DFT results

CdPbNa2Cl6 [R3, #146] (+1.5% axial strain in the [1-100] direction) was studied in SevenNet-l3i5 (machine-learned potential), where its ΔE vs. the undeformed cell equals 0.397 meV per atom and its σ_uniaxial (tensile > 0) equals 0.305 GPa.
monoclinic zirconium oxide [P21/c, #14] (-2.4% axial strain in the [010] direction) was studied in r²SCAN, where its ΔE vs. the undeformed cell equals 4.569 meV per atom and its σ_uniaxial (tensile > 0) equals -5.060 GPa.
B7P2As3Sb2 [R3m, #160] ((11-20)-plane biaxial strain: +3.6%, cell clamped out of plane) was studied in PET-MAD-S 1.6 (machine-learned potential), where its ΔE vs. the undeformed cell equals 36.97 meV per atom and its half-trace of the in-plane stress tensor (compression negative) equals 10.61 GPa.
Within GFN1-xTB (tight binding), 2H-silicon carbide [P63mc, #186] (sheared by +3% between the [1-100] and [11-20] axes) is found to have a ΔE vs. the undeformed cell of 4.363 meV per atom and a τ_shear of 4.114 GPa.
Li3PTeSe3 [Cm, #8] (biaxial ε_∥ = +0.75%, (100) plane) was studied in PET-MAD-S 1.6+D3(BJ) (machine-learned potential), where its ΔE vs. the undeformed cell equals 0.468 meV per atom and its half-trace of the in-plane stress tensor (compression negative) equals 0.423 GPa.
GeSi5 [Imm2, #44] (uniaxial ε_[001] = +3%, ε_⊥ = 0) was studied in GFN1-xTB (tight binding), where its ΔE vs. the undeformed cell equals 7.516 meV per atom and its σ_uniaxial (tensile > 0) equals 3.500 GPa.
BeSe (beryllium selenide) [P4/nmm, #129] (-1% axial strain in the [100] direction) was studied in LDA, where its ΔE vs. the undeformed cell equals 0.797 meV per atom and its σ_uniaxial (tensile > 0) equals -1.358 GPa.
Within SevenNet-l3i5 (machine-learned potential), SnPb4S3Se2 [Imm2, #44] (biaxial ε_∥ = -1%, (100) plane) is found to have a ΔE vs. the undeformed cell of 1.435 meV per atom and a half-trace of the in-plane stress tensor (compression negative) of -0.840 GPa.
Within r2SCAN+D3(BJ), PtHgCl6 [C2/m, #12] (+3% axial strain in the [001] direction) is found to have a ΔE vs. the undeformed cell of 1.814 meV per atom and a σ_uniaxial (tensile > 0) of 0.773 GPa.
Within r2SCAN+SOC, M'-yttrium tantalate (biaxial ε_∥ = -1%, (010) plane) is found to have a ΔE vs. the undeformed cell of 2.828 meV per atom and a half-trace of the in-plane stress tensor (compression negative) of -3.738 GPa.
Within PBEsol, ordered Sr0.75Ca0.25O [Pm-3m, #221] (-1% axial strain in the [001] direction) is found to have a ΔE vs. the undeformed cell of 0.983 meV per atom and a σ_uniaxial (tensile > 0) of -1.848 GPa.
NaBO2 (sodium metaborate) [Cmc21, #36] (-1.5% axial strain in the [010] direction) was studied in vdW-DF3-opt2, where its ΔE vs. the undeformed cell equals 0.435 meV per atom and its σ_uniaxial (tensile > 0) equals -0.807 GPa.
AgCsPo [P4/nmm, #129] (biaxial ε_∥ = +2%, (001) plane) was studied in PBEsol+D3(BJ)-ATM+SOC, where its ΔE vs. the undeformed cell equals 2.572 meV per atom and its half-trace of the in-plane stress tensor (compression negative) equals 0.594 GPa.
Within PBEsol, TiCu3LiTe4 [P-43m, #215] (biaxial ε_∥ = +3%, (111) plane) is found to have a ΔE vs. the undeformed cell of 7.820 meV per atom and a half-trace of the in-plane stress tensor (compression negative) of 1.732 GPa.
Within PBEsol, ordered Sn0.125Si0.875 [R3m, #160] (biaxial ε_∥ = -2%, (0001) plane) is found to have a ΔE vs. the undeformed cell of 10.13 meV per atom and a half-trace of the in-plane stress tensor (compression negative) of -3.854 GPa.
Cd3GeI8 [R-3m, #166] (biaxial ε_∥ = +0.5%, (0001) plane) was studied in rVV10, where its ΔE vs. the undeformed cell equals 0.262 meV per atom and its half-trace of the in-plane stress tensor (compression negative) equals 0.228 GPa.
Within r²SCAN, ZrCa6Se8 [Fm-3m, #225] (biaxial ε_∥ = +1.2%, (111) plane) is found to have a ΔE vs. the undeformed cell of 2.129 meV per atom and a half-trace of the in-plane stress tensor (compression negative) of 1.027 GPa.
Ga2SiS [I-42d, #122] (+1% axial strain in the [100] direction) was studied in r2SCAN+D4, where its ΔE vs. the undeformed cell equals 0.471 meV per atom and its σ_uniaxial (tensile > 0) equals 0.718 GPa.
Within PET-OMat-S (machine-learned potential), ordered ZnS0.6Te0.4 [C2, #5] (+1.5% axial strain in the [010] direction) is found to have a ΔE vs. the undeformed cell of 0.820 meV per atom and a σ_uniaxial (tensile > 0) of 0.744 GPa.
Within GFN1-xTB (tight binding), ordered InP0.2As0.8 [I-4m2, #119] (biaxial ε_∥ = -1.2%, (001) plane) is found to have a ΔE vs. the undeformed cell of 1.308 meV per atom and a half-trace of the in-plane stress tensor (compression negative) of -0.620 GPa.
Within r²SCAN, CsRbAuF6 [Cm] (+3% biaxial strain in the (010) plane) is found to have a ΔE vs. the undeformed cell of 3.912 meV per atom and a half-trace of the in-plane stress tensor (compression negative) of 1.055 GPa.
AgTi [Pmma, #51] (biaxial ε_∥ = +1.2%, (010) plane) was studied in HSE06 (remark: doubtful), where its ΔE vs. the undeformed cell equals 3.124 meV per atom.
Be2KCsBr6 [Cm, #8] (biaxial ε_∥ = +0.75%, (100) plane) was studied in SevenNet-l3i5 (machine-learned potential), where its ΔE vs. the undeformed cell equals 0.264 meV per atom and its half-trace of the in-plane stress tensor (compression negative) equals 0.158 GPa.
Al2In3P2Sb3 [R3m, #160] (-1.5% axial strain in the [1-100] direction) was studied in PET-OMat-S (machine-learned potential), where its ΔE vs. the undeformed cell equals 1.165 meV per atom and its σ_uniaxial (tensile > 0) equals -0.816 GPa.